monoclinic HfO2 [P21/c], Sr on Hf's site next to W on Hf's site, charge +1, spin 1/2, about C1 symmetry, nucleus: W with 7 O at 1.80 to 2.24 Å, part of the defect, 3.87 Å from the atom with the most spin by PBEsol on HSE06 geometries (remark: transition-metal guests' couplings missed their lab check; this charge is never the stable one; the PAW potential made test molecules' isotropic parts too large; the isotropic part lacks core polarization) → A_iso(¹⁸³W) -0.14 MHz
zinc-blende InP [F-43m], Rh on In's site, in its lowest form at each charge by DD-r2SCAN → lowest principal value of the force dipole tensor at defect charge q = +1, Fermi level at the top of the valence band (positive when it dilates the crystal) -9.1 eV, P_2 (principal elastic dipole components ordered P_1 ≤ P_2 ≤ P_3, positive = expansive), q = +1, E_F = E_VBM -8.5 eV, largest eigenvalue of the defect force-dipole tensor at charge +1, with the Fermi level at the valence band edge (positive when the defect expands the lattice) -3.1 eV
In-Ga-O in the amorphous phase (In:Ga at. ratio 1:5), O atom (bonded to 3 Ga; 2.99 Å from the defect) at an O vacancy (charge 0; the missing O was bonded to 3 Ga; nearest metals Ga at 1.4 Å, Ga at 1.6 Å, Ga at 2.8 Å, Ga at 3.2 Å and Ga at 3.4 Å) by HSE06 on r2SCAN geometries (remark: such values missed their lab check; a learned potential made the glass) → ¹⁷O quadrupole coupling C_Q (eQV_zz/h) 6.80 MHz
layered hexagonal (held flat) Al0.67Sc0.33N with Y on 16.7% of the cation sites, clamped to the wurtzite phase's (0001) plane at +3% biaxial strain, one quasi-random Al24Sc16Y8N48 cell by r2SCAN+rVV10 → cell volume per cation 24.03 Å3, unit-cell c/a ratio 1.288, (σ_xx + σ_yy)/2 with z along the plane normal, tensile positive -3.2 GPa
zinc blende GaN with Zn on 8.33% of the cation sites and Sn on 8.33% of the cation sites, stress-free, one quasi-random Ga40Zn4Sn4N48 cell by r2SCAN+rVV10 (remark: not checked against measurements) → relative energy with respect to the wurtzite phase -1.0 meV per formula unit
the reaction Al(CH3CH(CH2)CH3)F* → Al(CH3CH(CH2)CH3)* + F* on Al-terminated Ni2Al3(10-11) by RPBE//rev-vdW-DF2 → activation energy from the adsorbed reactant 0.18 eV
In [I4/mmm], body-centred tetragonal structure, in shear on (011) along [11-1], other stresses relaxed by PBEsol (remark: in r2SCAN the structure is unstable, or nearly so, even before it's strained; so low a stress is rough, and there may be a later peak; the structure may change to another form before the highest stress) → true stress in shear at 28% strain 0.63 GPa, true stress in shear at 29.8% strain 0.61 GPa, true stress in shear at 31.5% strain 0.11 GPa
dried non-crystalline SiO₂ with strained, surface-exposed Si and free OH at an areal density of 1.4 nm⁻², C atom (bonded to 3 H and C; 3.8 Å above the adsorbate-free surface's top heavy atom; one of 2 alike) of intact adsorbed SiH2(NEt2)2, coverage 0.69 per nm² by r2SCAN ΔSCF on r2SCAN+rVV10 geometries (remark: not checked against measurements; one small patch, and a learned potential made the glass; the surface is metastable, as it has a lower form; at best metastable, as a reacted form is lower) → shift in C 1s core-electron binding energy from that of C bonded to 3 H and C in gas-phase SiH2(NEt2)2 1.06 eV, initial-state part of the C 1s shift (relative to C bonded to 3 H and C in gaseous SiH2(NEt2)2) 1.51 eV, final-state (screening) part of the C 1s shift (relative to C bonded to 3 H and C in gaseous SiH2(NEt2)2) -0.45 eV